{"compound": "C at the Σ3 (112)[1-10] CTB in BCC W", "system": "interstitial site, solute coverage 2.71 atoms/nm²", "method": "PBEsol + Landauer transport", "remark": "the same calculation in r2SCAN missed its lab check on pure metals' clean boundaries; may not be converged", "ΔRA relative to the clean boundary [fΩ m²]": 0.164, "ASR (area-specific resistance) [fΩ m²]": 1.13, "mean probability of electron backscattering at the interface [%]": 50.9, "Landauer conductance per unit cross-sectional area [×10¹⁵ S/m²]": 0.4517}
{"compound": "Mn at the Σ9 (114)[1-10] symmetric tilt grain boundary in fcc Ir", "system": "substituting for Ir, 0.8 solute atoms per nm²", "method": "LDA + Landauer transport", "remark": "the same calculation in r2SCAN missed its lab check on pure metals' clean boundaries; a lower structure may exist; what a magnetic solute adds depends strongly on the functional; may not be converged", "ΔRA relative to the clean boundary [fΩ m²]": 0.027, "ASR (area-specific resistance) [fΩ m²]": 0.566, "mean probability of electron backscattering at the interface [%]": 53.9, "Landauer conductance per unit cross-sectional area [×10¹⁵ S/m²]": 0.9529}